Simulation summary

Q: What does DFT (r2SCAN) give for W4CuAgAl6 in C2/m, No. 12 (remark: without LO-TO splitting)?
A: The highest-frequency Γ mode without LO–TO splitting is 374 cm⁻¹.

Task: estimate the DFT (r2SCAN) result for Ca2LaSi6 in P6/mmm, No. 191 (remark: doubtful).
Answer: average DOS within approximately ±0.2 eV of the Fermi level 0.582 states/eV per atom